DFT results

## on Mo(111), the step Mo(cyclo-CCHCHCHCH)(CH2CHCH2)(CO)2(a) → Mo(CH2CHCH2)(CO)2(a) + cyclo-CCHCHCHCH(a)
optB88-vdW//rev-vdW-DF2 results
remark: this method puts whole depositions too far uphill
ΔE of reaction with adsorbates at infinite separation: -0.85 eV

## reaction of adsorbed cyclo[CCH2CH2CH(O)CHCH2CH2CH] with adsorbed O to adsorbed cyclo[CCH(O)CH2CH2CCHCH2CH2] and OH on Ru(0001)
r2SCAN+rVV10//rev-vdW-DF2 results
remark: not checked against measurements
ΔE of reaction with adsorbates at infinite separation: 0.65 eV